First-principles data

According to HSE06 with spin-orbit coupling, BSb in F-43m has a difference between the direct and fundamental band gaps (HSE06+SOC) of 2.04 eV and an E_g(HSE06) − E_g(HSE06+SOC) of 0.11 eV.
At the r²SCAN+rVV10 level, the HgZn6O7 (001) surface in P2_1 shows an electron affinity χ from a semilocal functional of 5.25 eV and a semilocal ionization energy of 6.21 eV.
According to r2SCAN, Co2Ni2Ga in I4/mmm has a calculated energy band gap of 0.00 eV.
At the r²SCAN+rVV10 level, HoPSe4 in P-1 shows a rigidity modulus of 12 GPa and an elastic modulus of 30 GPa.
At the r2SCAN level, Sc3HfB6 in Amm2 shows a rigidity modulus of 165 GPa and an elastic modulus of 377 GPa.
According to HSE06, Cd2Hf3S8 in P4_332 has a calculated energy band gap of 1.78 eV.
According to r²SCAN+rVV10, the Ba4TiBi4 (201) surface in C2/c has a γ_surf of 0.52 J/m².
According to r²SCAN, harmonic, NaLaTa2O7 in Imma has a minimum optical phonon frequency at q = 0 (r2SCAN, imaginary given as negative) of -37 cm-1, a frequency of the top phonon branch at Γ at the r2SCAN level, ignoring LO-TO splitting of 890 cm-1, a lowest r2SCAN phonon frequency at zone-boundary points q = G/2 (negative if imaginary) of -29 cm-1, a largest imaginary phonon frequency (r2SCAN, given as negative, 0 if none) of -37 cm-1 and a max. phonon freq. (r2SCAN) of 897 cm-1.